| formula | case | method | remark | result |
|---|---|---|---|---|
| amorphous Ga2O3 | Ga atom (bonded to 5 O; 3.54 Å from the defect) at interstitial H (charge +1; as a hydroxyl; nearest metals Ga at 2.2 Å, Ga at 2.3 Å, Ga at 2.6 Å, Ga at 2.9 Å and Ga at 2.9 Å) | r²SCAN | such values missed their lab check; a learned potential made the glass; includes a lasting rearrangement of the glass | nuclear quadrupole coupling constant C_Q of ⁷¹Ga 10.5 MHz; quadrupole asymmetry parameter η 0.33 |
| amorphous In-Ga-Zn oxide (In:Ga:Zn = 1:2:1) | Ga atom (bonded to 4 O and 1 H; to 5 O without the defect; 1.98 Å from the defect) at an O vacancy holding one H (charge -1; as H on metal; the missing O was bonded to 3 Ga; nearest metals Ga at 1.4 Å, Zn at 2.0 Å, Ga at 2.3 Å, Zn at 3.0 Å and Ga at 3.2 Å) | LAK on r2SCAN geometries | such values missed their lab check; a learned potential made the glass; metals trap two of the electrons, and in HSE06 such forms are almost never as stable as charge +1 | nuclear quadrupole coupling constant C_Q of ⁷¹Ga -20.7 MHz |
| melt-quenched amorphous InGaZnO4 (quench rate 270 K/ps) | Ga atom (neighbours O at 1.86, 1.91, 1.96 and 2.01 Å; H at 1.71 Å; nearest metal Ga at 3.01 Å; 1.71 Å from the defect) at an O vacancy holding one H (charge +1; as H on metal; the missing O was bonded to 2 In and 2 Ga; nearest metals Ga at 1.8 Å, In at 2.1 Å, Ga at 2.3 Å, In at 2.5 Å and In at 3.6 Å) | HSE06 on r2SCAN geometries | such values missed their lab check; a learned potential made the glass | nuclear quadrupole coupling constant C_Q of ⁷¹Ga 15.5 MHz; quadrupole asymmetry parameter η 0.71 |
| amorphous oxide with a metal composition of In:Ga:Zn = 1:4:1 | Ga atom (bonded to 5 O; 2.73 Å from the defect) at interstitial H (charge +1; as a hydroxyl; nearest metals Ga at 2.5 Å, Ga at 2.5 Å, Ga at 2.7 Å, Ga at 2.7 Å and Ga at 2.8 Å) | r²SCAN | such values missed their lab check; a learned potential made the glass | nuclear quadrupole coupling constant C_Q of ⁷¹Ga 11.9 MHz; quadrupole asymmetry parameter η 0.59 |
| amorphous In-Ga-O with In:Ga = 1:1 | Ga atom (bonded to 4 O; 3.56 Å from the defect) at interstitial H (charge -1; as a hydroxyl; nearest metals Ga at 2.4 Å, In at 2.6 Å, Ga at 2.9 Å, Ga at 3.0 Å and Ga at 3.1 Å) | LAK on r2SCAN geometries | such values missed their lab check; a learned potential made the glass; metals trap two of the electrons, and in HSE06 such forms are almost never as stable as charge +1; includes a lasting rearrangement of the glass | nuclear quadrupole coupling constant C_Q of ⁷¹Ga 16.1 MHz |
| amorphous oxide with a metal composition of In:Ga:Zn = 1:3:6 | Ga atom (bonded to 4 O; 2.78 Å from the defect) at an O vacancy (charge +2; the missing O was bonded to 1 Ga and 2 Zn; nearest metals Zn at 1.9 Å, Ga at 2.4 Å, Zn at 2.5 Å, Ga at 2.8 Å and Zn at 3.6 Å) | HSE06 on r2SCAN geometries | such values missed their lab check; a learned potential made the glass | nuclear quadrupole coupling constant C_Q of ⁷¹Ga 11.1 MHz |
| amorphous oxide with a metal composition of In:Ga:Zn = 2:1:2 | Ga atom (bonded to 4 O; 3.41 Å from the defect) at an O vacancy holding one H (charge +1; as H on metal; the missing O was bonded to 3 In and 1 Ga; nearest metals Ga at 1.9 Å, In at 2.2 Å, In at 2.4 Å, In at 2.5 Å and Ga at 3.4 Å) | r²SCAN | such values missed their lab check; a learned potential made the glass | nuclear quadrupole coupling constant C_Q of ⁷¹Ga -22.0 MHz; quadrupole asymmetry parameter η 0.65 |
| amorphous Ga-Zn-O with Ga:Zn = 5:1 | Ga atom (bonded to 4 O; 3.60 Å from the defect) at interstitial H (charge +1; as a hydroxyl; nearest metals Ga at 2.3 Å, Ga at 2.4 Å, Ga at 2.5 Å, Ga at 2.5 Å and Ga at 3.1 Å) | HSE06 on r2SCAN geometries | such values missed their lab check; a learned potential made the glass | nuclear quadrupole coupling constant C_Q of ⁷¹Ga -14.7 MHz |